First-principles data

| crystal | symmetry | case | method | remark | result |
|---|---|---|---|---|---|
| cubic titanium | Im-3m | - | DFT-PBEsol | doubtful: the cell is unstable against strain in DFT | elastic constant C11 100.4 GPa; elastic constant C12 118.7 GPa; elastic constant C44 39.26 GPa |
| trigonal BiGa2N3 | P3m1 | - | PET-OMat-S (machine-learned potential) | doubtful: the cell is unstable against strain in DFT | elastic constant C11 207.9 GPa; elastic constant C12 96.68 GPa; elastic constant C13 44.96 GPa; elastic constant C33 167.7 GPa; elastic constant C44 -61.38 GPa |
| hexagonal ordered CaCl1.5Br0.5 | P-6m2 | - | PET-OMAD-S+D3(BJ) (machine-learned potential) | - | elastic constant C11 34.43 GPa; elastic constant C12 34.05 GPa; elastic constant C13 1.40 GPa; elastic constant C33 124.1 GPa; elastic constant C44 3.95 GPa |
| cubic AgGaC | F-43m | - | PET-OMAD-S (machine-learned potential) | - | elastic constant C11 179.5 GPa; elastic constant C12 101.2 GPa; elastic constant C44 -615.5 GPa |
| tetragonal W2NiAl5 | P4/mmm | - | MACE-MPA-0 (machine-learned potential) | - | elastic constant C11 189.1 GPa; elastic constant C12 193.8 GPa; elastic constant C13 107.6 GPa; elastic constant C33 311.8 GPa; elastic constant C44 91.31 GPa |
| tetragonal zirconium(II) hydride | I4/mmm | with the lattice vectors of TiH2 | PET-OMat-S (machine-learned potential) | - | elastic constant C11 401.0 GPa; elastic constant C12 281.2 GPa; elastic constant C13 333.3 GPa; elastic constant C33 274.9 GPa; elastic constant C44 6.92 GPa |
| cubic zinc(II) fluoride | Fm-3m | - | DFT-PBEsol | doubtful: the cell is unstable against strain in DFT | elastic constant C11 271.8 GPa; elastic constant C12 62.30 GPa; elastic constant C44 -1.53 GPa |
| trigonal ScBN2 | P3m1 | with the lattice vectors of AlBN2 | MACE-MPA-0 (machine-learned potential) | - | elastic constant C11 379.7 GPa; elastic constant C12 261.7 GPa; elastic constant C13 307.1 GPa; elastic constant C33 601.9 GPa; elastic constant C44 -384.9 GPa |
| tetragonal HfSn3Se8 | I-42m | - | MACE-MPA-0 (machine-learned potential) | - | elastic constant C11 55.55 GPa; elastic constant C12 65.01 GPa; elastic constant C13 38.16 GPa; elastic constant C33 53.97 GPa; elastic constant C44 -8.46 GPa |
| tetragonal ordered W0.5Mo0.5Co3 | P4/mmm | - | EAM (force field) | - | elastic constant C11 133.2 GPa; elastic constant C12 219.8 GPa; elastic constant C13 164.9 GPa; elastic constant C33 214.8 GPa; elastic constant C44 98.23 GPa |
| LaAl6 | Pm-3m | - | DFT-PBEsol | doubtful: the cell is unstable against strain in DFT | elastic constant C11 92.34 GPa; elastic constant C12 13.02 GPa; elastic constant C44 -21.17 GPa |
| tetragonal RbZr2PCl6 | P4/mmm | - | PET-OMat-S (machine-learned potential) | - | elastic constant C11 85.20 GPa; elastic constant C12 10.92 GPa; elastic constant C13 14.32 GPa; elastic constant C33 78.72 GPa; elastic constant C44 -0.11 GPa |
| hexagonal K5AgS3 | P-62m | - | SevenNet-l3i5 (machine-learned potential) | doubtful: the cell is unstable against strain in DFT | elastic constant C11 31.99 GPa; elastic constant C12 27.12 GPa; elastic constant C13 0.59 GPa; elastic constant C33 39.47 GPa; elastic constant C44 -0.25 GPa |
| La6ZnAlC2 | P4/mmm | - | SevenNet-l3i5 (machine-learned potential) | - | elastic constant C11 101.3 GPa; elastic constant C12 41.38 GPa; elastic constant C13 42.19 GPa; elastic constant C33 96.41 GPa; elastic constant C44 -0.99 GPa |
| cubic ReCoCuPb | F-43m | - | MACE-MPA-0 (machine-learned potential) | - | elastic constant C11 164.2 GPa; elastic constant C12 179.1 GPa; elastic constant C44 -196.2 GPa |
| tetragonal Rb2WF4Cl2 | P4/mmm | - | PET-MAD-S 1.6 (machine-learned potential) | doubtful: it relaxed to a cell whose proportions differ from the given one's by over 8% | elastic constant C11 87.47 GPa; elastic constant C12 10.05 GPa; elastic constant C13 11.50 GPa; elastic constant C33 14.74 GPa; elastic constant C44 9.55 GPa |
| cubic Cu2AuSb | F-43m | - | MACE-MPA-0 (machine-learned potential) | - | elastic constant C11 74.33 GPa; elastic constant C12 110.2 GPa; elastic constant C44 -22.66 GPa |
| NaLi2CuMoSe4 | P-42m | - | PET-OMat-S (machine-learned potential) | not the ground state | elastic constant C11 39.55 GPa; elastic constant C12 18.99 GPa; elastic constant C13 18.88 GPa; elastic constant C33 48.33 GPa; elastic constant C44 1.95 GPa |
| tetragonal ZnSnO2 | P4mm | - | SevenNet-l3i5+D3(BJ) (machine-learned potential) | doubtful: the cell is unstable against strain in DFT | elastic constant C11 98.25 GPa; elastic constant C12 75.38 GPa; elastic constant C13 7.90 GPa; elastic constant C33 15.99 GPa; elastic constant C44 -4.05 GPa |
| trigonal Hg2BiBr | P3m1 | - | PET-OMAD-S (machine-learned potential) | - | elastic constant C11 30.87 GPa; elastic constant C12 32.47 GPa; elastic constant C13 38.02 GPa; elastic constant C33 72.83 GPa; elastic constant C44 3.29 GPa |
| cubic CuAl | Pm-3m | - | PET-OMat-S (machine-learned potential) | - | elastic constant C11 115.4 GPa; elastic constant C12 123.4 GPa; elastic constant C44 55.91 GPa |
| HgZnSSe | P3m1 | - | CHGNet 0.3.0+D3(BJ) (machine-learned potential) | - | elastic constant C11 74.58 GPa; elastic constant C12 53.15 GPa; elastic constant C13 55.65 GPa; elastic constant C33 82.96 GPa; elastic constant C44 0.42 GPa |
| tetragonal magnesium chromate(VI) | I41/amd | - | MACE-MPA-0 (machine-learned potential) | doubtful: the cell is unstable against strain in DFT | elastic constant C11 128.0 GPa; elastic constant C12 63.98 GPa; elastic constant C13 74.19 GPa; elastic constant C33 163.9 GPa; elastic constant C44 -55.82 GPa |
| omega-elemental tantalum | - | - | PET-MAD-S 1.6 (machine-learned potential) | - | elastic constant C11 284.7 GPa; elastic constant C12 126.8 GPa; elastic constant C13 103.5 GPa; elastic constant C33 390.7 GPa; elastic constant C44 -7.12 GPa |